Simulation summary

formula, symmetry, method, remark, result
SrZnSn, P63/mmc, HSE06+SOC, -, intrinsic a-axis conductivity normalised by the relaxation time τ at 300 K 20 ×10¹⁸ per Ω m s; intrinsic a-axis conductivity normalised by the relaxation time τ at 600 K 26 ×10¹⁸ per Ω m s; intrinsic a-axis conductivity normalised by the relaxation time τ at 900 K 34 ×10¹⁸ per Ω m s; undoped electrical conductivity over relaxation time along the c axis at 300 K 8.4 ×10¹⁸ per Ω m s; undoped electrical conductivity over relaxation time along the c axis at 600 K 10 ×10¹⁸ per Ω m s; undoped electrical conductivity over relaxation time along the c axis at 900 K 12 ×10¹⁸ per Ω m s
TiRuGe, Ima2, r2SCAN+SOC, "The undoped crystal's own electrons and holes change the coefficient by 10 μV/K or more up to 10²¹ per cm³ at 300 K, up to 10²¹ at 600 K and up to 10²¹ at 900 K, and the second set's often at heavier doping and lower temperature too. Those values, of which some even have their sign reversed, hang on the overlap, and on giving electrons and holes the same relaxation time. HSE06 gives these bands no gap", intrinsic a-axis conductivity normalised by the relaxation time τ at 300 K 110 ×10¹⁸ per Ω m s; intrinsic a-axis conductivity normalised by the relaxation time τ at 600 K 110 ×10¹⁸ per Ω m s; intrinsic a-axis conductivity normalised by the relaxation time τ at 900 K 120 ×10¹⁸ per Ω m s; intrinsic b-axis conductivity normalised by the relaxation time τ at 300 K 32 ×10¹⁸ per Ω m s; intrinsic b-axis conductivity normalised by the relaxation time τ at 600 K 33 ×10¹⁸ per Ω m s; intrinsic b-axis conductivity normalised by the relaxation time τ at 900 K 33 ×10¹⁸ per Ω m s
GaAl4Sb5, Imm2, r2SCAN+SOC, "The undoped crystal's own electrons and holes change the coefficient by 10 μV/K or more up to 10¹⁸ per cm³ at 900 K, and the second set's often at heavier doping and lower temperature too. Those values hang on the gap, and on giving electrons and holes the same relaxation time. r2SCAN usually makes a gap too narrow. HSE06 gives these bands a gap of 1.38 eV", intrinsic conductivity normalised by the relaxation time τ at 600 K 0.00016 ×10¹⁸ per Ω m s; intrinsic conductivity normalised by the relaxation time τ at 900 K 0.011 ×10¹⁸ per Ω m s
BeGeSb2, I-42d, HSE06+SOC, -, intrinsic conductivity normalised by the relaxation time τ at 300 K 0.0012 ×10¹⁸ per Ω m s; intrinsic conductivity normalised by the relaxation time τ at 600 K 0.11 ×10¹⁸ per Ω m s; intrinsic conductivity normalised by the relaxation time τ at 900 K 0.69 ×10¹⁸ per Ω m s
MgZrN2, I41/amd, r2SCAN+SOC, "The undoped crystal's own electrons and holes change the coefficient by 10 μV/K or more up to 10¹⁸ per cm³ at 900 K, and the second set's often at heavier doping and lower temperature too. Those values hang on the gap, and on giving electrons and holes the same relaxation time. r2SCAN usually makes a gap too narrow. HSE06 gives these bands a gap of 1.57 eV", intrinsic conductivity normalised by the relaxation time τ at 600 K 0.00037 ×10¹⁸ per Ω m s; intrinsic conductivity normalised by the relaxation time τ at 900 K 0.018 ×10¹⁸ per Ω m s
SrBiO3, C2/m, r2SCAN+SOC, "The undoped crystal's own electrons and holes change the coefficient by 10 μV/K or more up to 10¹⁸ per cm³ at 600 K and up to 10¹⁹ at 900 K, and the second set's often at heavier doping and lower temperature too. Those values, of which some even have their sign reversed, hang on the gap, and on giving electrons and holes the same relaxation time. r2SCAN usually makes a gap too narrow. HSE06 gives these bands a gap of 0.97 eV", undoped σ/τ along the least conducting axis at 300 K 4.1e-05 ×10¹⁸ per Ω m s; undoped σ/τ along the least conducting axis at 600 K 0.026 ×10¹⁸ per Ω m s; undoped σ/τ along the least conducting axis at 900 K 0.30 ×10¹⁸ per Ω m s
CaC6, R-3m, r2SCAN+SOC, "The undoped crystal's own electrons and holes change the coefficient by 10 μV/K or more up to 10²¹ per cm³ at 300 K, up to 10²¹ at 600 K and up to 10²¹ at 900 K, and the second set's often at heavier doping and lower temperature too. Those values, of which some even have their sign reversed, hang on the overlap, and on giving electrons and holes the same relaxation time. r2SCAN can close a real gap. HSE06 gives these bands no gap", intrinsic conductivity normalised by the relaxation time τ at 300 K 740 ×10¹⁸ per Ω m s; intrinsic conductivity normalised by the relaxation time τ at 600 K 740 ×10¹⁸ per Ω m s; intrinsic conductivity normalised by the relaxation time τ at 900 K 730 ×10¹⁸ per Ω m s
NbTe4, P4/mcc, r2SCAN+SOC, "The undoped crystal's own electrons and holes change the coefficient by 10 μV/K or more up to 10²¹ per cm³ at 300 K, up to 10²¹ at 600 K and up to 10²¹ at 900 K, and the second set's often at heavier doping and lower temperature too. Those values, of which some even have their sign reversed, hang on the overlap, and on giving electrons and holes the same relaxation time. r2SCAN can close a real gap. HSE06 gives these bands no gap", intrinsic conductivity normalised by the relaxation time τ at 300 K 100 ×10¹⁸ per Ω m s; intrinsic conductivity normalised by the relaxation time τ at 600 K 100 ×10¹⁸ per Ω m s; intrinsic conductivity normalised by the relaxation time τ at 900 K 100 ×10¹⁸ per Ω m s